Simulation summary

Be on Ga's site next to Be on Ga's site in wurtzite GaN (space group P63mc) (charge -1, spin 1/2, about Cs symmetry, nucleus: Ga with 4 N at 1.93 to 1.98 Å, 2.88 Å from the atom with the most spin) was studied in HSE06 (remark: the isotropic part lacks core polarization), where its Fermi contact term for ⁶⁹Ga equals -7.78 MHz and its ⁶⁹Ga anisotropic hyperfine parameter b (A∥ = a + 2b) equals 0.27 MHz.